DFT results

Cd1 Li2 O4 Si1 (Pmn21, orthorhombic) by DFT (r2SCAN) → static dielectric constant κ 6.9
Ag1 Ni2 S4 V1 (P-42m, tetragonal), T = 300 K by DFT (r2SCAN) → cutoff frequency for 50% of the phonon heat transport 30 1/cm, cutoff frequency for 90% of the phonon heat transport 84 1/cm